Calculated properties

NaSc3HgSb2As2 in Cmm2 was studied in PBE0 (remark: doubtful: it includes the strain energy of another functional's geometry), where its NaSc3HgSb4–NaSc3HgAs4 mixing energy (P-43m endmembers as reference) equals 2.220 meV per atom.